Computed values

- anatase-type zirconia (space group I4_1/amd, #141), biaxially strained by +2% in the (001) plane, cell otherwise fixed: PBEsol nearest-neighbor distance averaged over all atoms 2.104 Å, shortest center-to-vertex distance in the Zr coordination polyhedron 2.104 Å, maximum distance from Zr to its first-shell neighbors 2.151 Å
- Cs2O (cesium oxide) (space group R-3m, #166), ε = +3% along [1-100], all other strain components zero: PBE nearest-neighbor distance averaged over all atoms 2.892 Å, shortest center-to-vertex distance in the O coordination polyhedron 2.892 Å, maximum distance from O to its first-shell neighbors 2.956 Å
- SnS2 (tin disulfide), 2D sheet, biaxially strained in plane by +4.5%: r2SCAN nearest-neighbor distance averaged over all atoms 2.622 Å, separation of the outermost nuclei along the surface normal 2.809 Å, shortest center-to-vertex distance in the Sn coordination polyhedron 2.622 Å, maximum distance from Sn to its first-shell neighbors 2.622 Å
- GaTe (gallium telluride), 2D sheet, biaxially strained in plane by -1%: r2SCAN nearest-neighbor distance averaged over all atoms 2.547 Å, separation of the outermost nuclei along the surface normal 4.983 Å, shortest center-to-vertex distance in the Ga coordination polyhedron 2.432 Å, maximum distance from Ga to its first-shell neighbors 2.662 Å